Task: estimate the AM05 result for HfGeO4 in I-4m2.
Answer: bulk modulus 189 GPa
When HfGeO4 (I41/a) is measured, the bulk modulus is 242 GPa.

Task: estimate the GGA-PBE result for Ag6InSn in P4/mmm.
Answer: electronic DOS in a window of about ±0.2 eV centered on the Fermi energy 0.291 states/eV per atom